Simulation summary

When CdXe₂Br₂ in R3̄m is calculated with r2SCAN+D4, the magnetization M is 0.0 μ_B/atom.